Q: What does HSEsol+SOC give for intermetallic VTa4 in R-3m, No. 166?
A: The N(E) within ~0.2 eV of EF is 1.145 states/eV per atom.

Task: estimate the HISS result for Hf4PtPd in P4/mmm.
Answer: calculated band gap 0.00 eV